Computed values

[optB88-vdW] AuLaNi4 (#187), on the lattice of LaNi4Cu: density of states N(E) averaged over approximately EF ± 0.2 eV = 0.900 states/eV per atom, DOS spin polarization near EF = -36.35 %, largest local magnetic moment (spin contribution) = 0.236 Bohr magnetons
[BLYP] HfNbO4 (#115), -0.75% uniaxial strain along [100]: density of states N(E) averaged over approximately EF ± 0.2 eV = 0.687 states/eV per atom, strain energy = 0.455 meV/atom, uniaxial stress (tension positive) = -1.682 GPa